Calculated properties

Crystal, Symmetry, System, Theory, Remark, Result
alpha-gallium nitride, -, "Fe at an interstitial site, charge +1, spin 3/2, about C3v symmetry, nucleus: N with 4 Ga at 1.95 to 2.00 Å, 2.47 Å from the atom with the most spin, mean of 3 alike", r2SCAN on HSE06 geometries, in a test radical the isotropic part was over 25% off the all-electron value, isotropic ¹⁴N hyperfine coupling a 5.93 MHz; axial ¹⁴N hyperfine coupling b (A∥ = a + 2b) 0.82 MHz
β-silicon nitride, No. 176, "N vacancy, charge +2, spin 1/2, on the N site with 3 Si at a mean 1.73 Å, about Cs symmetry, nucleus: N with 3 Si at 1.68 to 1.76 Å, 1.68 Å from the atom with the most spin, mean of 4 alike", PBEsol on HSE06 geometries, this charge is never the stable one, isotropic ¹⁴N hyperfine coupling a 3.61 MHz; axial ¹⁴N hyperfine coupling b (A∥ = a + 2b) 1.17 MHz; quadrupole coupling eQVzz/h of ¹⁴N -2.03 MHz; net spin on the atom (in its Voronoi cell) 0.023 electrons
2H-aluminum nitride, -, "substitutional As on the Al site, charge +1, spin 1/2, about Cs symmetry, nucleus: N with 3 Al at 1.90 to 1.94 Å and 1 As at 1.94 Å, 3.32 Å from the atom with the most spin, mean of 2 alike", PBEsol on HSE06 geometries, this charge is never the stable one, isotropic ¹⁴N hyperfine coupling a 53.7 MHz; axial ¹⁴N hyperfine coupling b (A∥ = a + 2b) 6.92 MHz; quadrupole coupling eQVzz/h of ¹⁴N 2.30 MHz; net spin on the atom (in its Voronoi cell) 0.147 electrons